{"formula": "Y2Co2RhPb", "sg": "C2/m", "xc": "PBEsol+SOC", "DOS within ~0.2 eV of EF [states/eV per atom]": 1.002, "largest local magnetic moment (spin contribution) [μB]": 0.482, "maximum absolute m_orb over all atomic sites [μB]": 0.059}